Calculations on Al3B2Sb5 (space group I-4m2) (-1.5% biaxial strain parallel to (001)) with HSE06 hybrid DFT yield a strain normal to the (001) plane of 1.145 %.
With r2SCAN meta-GGA, we obtain for Zr3Co2Cu (space group P4/mmm) (-0.5% biaxial strain in the (001) plane) a strain normal to the (001) plane of 0.601 %.
Calculations on YCu4Al2 (space group I4/mmm) (-2.4% biaxial strain parallel to (001)) with r2SCAN meta-GGA yield a strain normal to the (001) plane of 1.089 %.
Calculations on HfRh4In2Si (space group P4/mmm) (+1% biaxial strain in the (001) plane) with r2SCAN meta-GGA yield a strain normal to the (001) plane of -1.315 %.